Calculated properties

C4H2N2Se4 in P21/c (external pressure of 4.5 GPa) was studied in r²SCAN+rVV10, where its DOS within ~0.4 eV of EF equals 0.248 states/eV per atom.